Simulation summary

crystal & symmetry & system & method & remark & cell volume per atom [A^3/atom] \\
\hline
As$_2$Ga$_2$In$_3$P$_3$ & Imm2 & - & r2SCAN+D4 & - & 24 \\
Ge$_4$TaV & C2/m & at 20 GPa & TM & doubtful: the cell isn't fully relaxed & 14 \\